First-principles data

At the r2SCAN+rVV10 shifted to the HSE06 gap level, Sr3Ce2ThP6 (C2/m) shows a calculated absorption onset energy minus bandgap of 0.39 eV, a photon energy hν at the 10 per micron onset of direct absorption of 1.58 eV, a direct contribution to the absorption coefficient at 589 nm of 52 per μm and a theoretical maximum power conversion efficiency of a 0.5 μm thick solar cell from direct absorption of 22.1 %.
At the r2SCAN shifted to the HSE06 gap level, CoP3Si3 (P21) shows a calculated absorption onset energy minus bandgap of 0.26 eV, a photon energy hν at the 10 per micron onset of direct absorption of 2.30 eV, a direct contribution to the absorption coefficient at 589 nm of 0.26 per μm and a theoretical maximum power conversion efficiency of a 0.5 μm thick solar cell from direct absorption of 17.2 %.
According to r2SCAN shifted to the HSE06 gap, TbWB4 (Pbam) (remark: 4f levels left out) has a calculated absorption onset energy minus bandgap of 0.18 eV, a photon energy hν at the 10 per micron onset of direct absorption of 0.94 eV, a direct contribution to the absorption coefficient at 589 nm of 54 per μm and a theoretical maximum power conversion efficiency of a 0.5 μm thick solar cell from direct absorption of 7.8 %.
At the r2SCAN+U shifted to the HSE06 gap level, Bi17W3O34 (P1) shows a calculated absorption onset energy minus bandgap of 1.13 eV, a photon energy hν at the 10 per micron onset of direct absorption of 3.25 eV, a direct contribution to the absorption coefficient at 589 nm of 0.72 per μm and a theoretical maximum power conversion efficiency of a 0.5 μm thick solar cell from direct absorption of 13.8 %.
At the r2SCAN shifted to the HSE06 gap level, Bi2CdO6 (P321) shows a calculated absorption onset energy minus bandgap of 0.30 eV, a photon energy hν at the 10 per micron onset of direct absorption of 2.47 eV, a direct contribution to the absorption coefficient at 589 nm of 6.9 per μm and a theoretical maximum power conversion efficiency of a 0.5 μm thick solar cell from direct absorption of 22.8 %.
At the r2SCAN+rVV10 shifted to the HSE06 gap level, Tl3La2TbS6 (C2/m) (remark: 4f levels left out) shows a calculated absorption onset energy minus bandgap of 0.88 eV, a photon energy hν at the 10 per micron onset of direct absorption of 3.85 eV, a direct contribution to the absorption coefficient at 589 nm of 0.00 per μm and a theoretical maximum power conversion efficiency of a 0.5 μm thick solar cell from direct absorption of 2.0 %.
At the r2SCAN+rVV10 shifted to the HSE06 gap level, ZnGa2TeSe3 (P1) shows a calculated absorption onset energy minus bandgap of 0.17 eV, a photon energy hν at the 10 per micron onset of direct absorption of 3.08 eV, a direct contribution to the absorption coefficient at 589 nm of 0.00 per μm and a theoretical maximum power conversion efficiency of a 0.5 μm thick solar cell from direct absorption of 15.0 %.
According to r2SCAN shifted to the HSE06 gap, K2CdPb (Cmcm) has a calculated absorption onset energy minus bandgap of 0.25 eV, a photon energy hν at the 10 per micron onset of direct absorption of 1.34 eV, a direct contribution to the absorption coefficient at 589 nm of 78 per μm and a theoretical maximum power conversion efficiency of a 0.5 μm thick solar cell from direct absorption of 1.7 %.